[r2SCAN ΔSCF on r2SCAN+rVV10 geometries] amorphous HfO2 with 6.7 F per nm², O atom (bonded to N, and to Hf of the surface) of intact adsorbed N2O, coverage 0.84 per nm² (remark: its lab check passed, but had no case like this; one small patch, and a learned potential made the glass; the surface is metastable, as it has a lower form): core-level O 1s binding energy (from the vacuum level of the adsorbate-free surface, calibrated to one measured line) = 541.74 eV, core-level O 1s binding-energy shift (relative to the substrate's own line) = 6.11 eV, initial-state part of the O 1s shift (relative to the substrate's own line) = 4.04 eV, final-state (screening) part of the O 1s shift (relative to the substrate's own line) = 2.07 eV